DFT results

harmonic transition-state theory on rev-vdW-DF2 gives the reaction Ru(EtCp)(dmpd)* → Ru(dmpd)* + (EtCp)* on Ru(10-15) precovered with 11.8 H per nm² (1.69 nm² cell, dmpd: 2,4-dimethylpentadienyl) (remark: this method missed its lab check on clean surfaces' barriers; the barrier may be far too high, as the path may not begin at the reactant's lowest pose; DFT didn't follow the whole path; may be too fast, as any rise to the separated fragments isn't counted) a log10 of the rate constant of the forward reaction in s⁻¹ at 200 °C of -4.2, a log10 of the rate constant of the forward reaction in s⁻¹ at 300 °C of -1.2, a log10 of the rate constant of the forward reaction in s⁻¹ at 400 °C of 1.0 and a log10(reaction probability per collision from the gas) at 300 °C, site blocking by the layer ignored of 0.0.

harmonic transition-state theory on optB88-vdW//rev-vdW-DF2 gives the surface reaction CH2N* → HCN* + H* over θ-CuAl2(101) (Al/Cu termination) (remark: the same calculation in rev-vdW-DF2 missed its lab check on barriers) a log10 of the rate constant of the forward reaction in s⁻¹ at 200 °C of 2.4, a log10 of the rate constant of the forward reaction in s⁻¹ at 300 °C of 4.3, a log10 of the rate constant of the forward reaction in s⁻¹ at 400 °C of 5.6 and a log10 kb (s⁻¹ per site, unit coverages) at 300 °C of 7.0.

harmonic transition-state theory on rev-vdW-DF2 gives the reaction Hf(CH3O)(MeCp)2(CH3)* → Hf(CH3O)(MeCp)2* + CH3* on Si-terminated HfSi(210) (axes b < c < a) (remark: this method missed its lab check on barriers) a log10 of the rate constant of the forward reaction in s⁻¹ at 200 °C of 6.4, a log10 of the rate constant of the forward reaction in s⁻¹ at 300 °C of 7.6, a log10 of the rate constant of the forward reaction in s⁻¹ at 400 °C of 8.4, a log10 kb (s⁻¹ per site, unit coverages) at 300 °C of 4.3 and a base-10 logarithm of the reactive sticking coefficient at 300 °C of 0.0.

harmonic transition-state theory on RPBE//rev-vdW-DF2 predicts that the reaction Co(iPr-amd)2* → Co(iPr-amd)* + iPr-amd* on Co/Si-terminated CoSi(100) precovered with 20.5 Co per nm² (1.56 nm² cell, iPr-amd: N,N'-diisopropylacetamidinate) (remark: may include the slab's own magnetism; only an estimate, as no saddle converged; may be too fast, as any rise to the separated fragments isn't counted; may be bound too weakly, as this method favours another spin) has a log10 of the rate constant of the forward reaction in s⁻¹ at 200 °C of -1.9, a log10 of the rate constant of the forward reaction in s⁻¹ at 300 °C of 0.6, a log10 of the rate constant of the forward reaction in s⁻¹ at 400 °C of 2.4 and a base-10 logarithm of the reactive sticking coefficient at 300 °C of -17.4.